Computed values

| crystal | symmetry | functional | result |
|---|---|---|---|
| CsRb3Np2S6 | C2/m | HSE06 | calculated minimum direct energy gap 2.22 eV |
| Na2LiCuF6 | P21/c | HSE06 | calculated energy band gap 4.18 eV |
| Hf2Ni3 | I4/mmm | r2SCAN | ΔE_f -0.42 eV atom⁻¹ |
| LaCu6Ge2 | P4/mmm | r2SCAN | absolute value of eQV_zz/h at the germanium nucleus 45.4 MHz; frequency of the uppermost Ge NQR line 7.57 MHz |